First-principles data

| formula | case | theory | remark | nuclear quadrupole coupling constant C_Q of ²H [MHz] | η (EFG) |
|---|---|---|---|---|---|
| amorphous In-Ga oxide (In:Ga = 1:5) | H atom (neighbours Ga at 1.65 Å (which has 4 O), Ga at 1.80 Å (4 O); nearest O at 2.33 and 2.37 Å; H at 2.00 Å) at an O vacancy with two H 4.0 and 5.8 Å away (charge +2; as one H on metal and a hydroxyl; the missing O was bonded to 3 Ga; the metals nearest to the vacant site are Ga at 2.1 Å, Ga at 2.2 Å, Ga at 2.6 Å, Ga at 2.8 Å and Ga at 3.0 Å) | HSE06 on r²SCAN geometries | such values missed their lab check, which had only other elements; a learned potential made the glass; includes a lasting rearrangement of the glass | 0.057 | 0.73 |